DFT results

## monoclinic Ba8In8O19 [Cm], (010) surface, 3 Ba termination above 4 O, from the bulk band edges
hybrid DFT (HSE06) results
EA: 0.42 eV

## rock salt mercury selenide, (110) surface, a half layer of HgSe termination above HgSe
DFT (r2SCAN) results
E_surf: 0.32 J/m²

## cubic TaV4W [F-43m], (111) surface, W termination above V
DFT (r2SCAN) results
work function φ: 4.39 eV

## orthorhombic Hf2N2S [Immm], vacancy on the S sublattice
DD-RSH-CAM results
remark: further charges may be stable
trap level E_t − E_v (+/2+): 1.65 eV
trap depth E_c − E_t (+/2+): 1.88 eV
trap level E_t − E_v (0/+): 2.21 eV
trap depth E_c − E_t (0/+): 1.31 eV
trap level E_t − E_v (-/0): 3.12 eV
trap depth E_c − E_t (-/0): 0.40 eV